Computed values

rock-salt titanium monocarbide
functional: GGA-PBE
near-Fermi-level density of states (DOS, window half-width ≈ 0.2 eV): 0.150 states/eV per atom
average electron speed at the Fermi level: 5.695 10⁵ m/s

cubic intermetallic FeCo3 (No. 221), (111) face, 4.0 Å thick
functional: r2SCAN meta-GGA
near-Fermi-level density of states (DOS, window half-width ≈ 0.2 eV): 0.959 states/eV per atom
degree of spin polarisation around EF: -67.08 %
maximum spin magnetic moment on a single atom: 3.127 μB